First-principles data

| formula | space group | method | average distance from the Nb site to its 14 nearest neighbors [Å] |
|---|---|---|---|
| NbZn | P21/m | r2SCAN | 2.946 |